compound & symmetry & system & method & remark & result & lab value \\
\hline
Rh3PtAl4 & Pmmm & at 3 GPa & r2SCAN meta-GGA & - & longest distance from Al to its first shell of neighbours 3.177 Å; change in volume -1.373 % & - \\
trigonal ordered ZnS$_{0.5}$Te$_{0.5}$ & P3m1 & uniaxial [11$\bar{2}$0] strain of +2% & HSE06 hybrid DFT & - & lowest optical phonon at the zone centre (negative if imaginary) 36.85 cm⁻¹ & - \\
rhombohedral ordered Ga$_{0.8}$Al$_{0.2}$P$_{0.2}$As$_{0.8}$ & R3m & -2.25% (0001) biaxial strain, out-of-plane dimension fixed & PET-OMat-S+D3(BJ) (machine-learned potential) & - & energy relative to the unstrained cell 12.99 meV/atom; mean in-plane stress, positive in tension -4.373 GPa & - \\
cubic TiPd$_{2}$In & Fm$\bar{3}$m & - & BEEF-vdW & without LO-TO splitting & highest zone-center phonon 175 cm⁻¹ & - \\
tetragonal AuIn$_{5}$S$_{4}$Se$_{4}$ & P$\bar{4}$2m & at the lattice parameters of AgIn$_{5}$S$_{4}$Se$_{4}$ & MS2 & - & theoretical smallest direct gap 0.510 eV & - \\
rhombohedral La$_{2}$O$_{3}$ (lanthanum sesquioxide) & R$\bar{3}$c & - & HSE06+BSE & - & refractive index at 589 nm with excitons 2.134 & La2O3 (phase not stated): refractive index 1.88 (at 525 nm, approximate, for 500-550 nm) \\
monoclinic YInGe$_{2}$O$_{7}$ & C2 & +1% (001) biaxial strain & DFT (PBEsol) & - & energy relative to the unstrained cell 1.435 meV/atom; mean in-plane stress, positive in tension 1.707 GPa & - \\
tetragonal ordered In$_{0.2}$Ga$_{0.8}$P$_{0.4}$Sb$_{0.6}$ & I$\bar{4}$m2 & - & r2SCAN meta-GGA & - & formation energy -0.27 eV per atom & - \\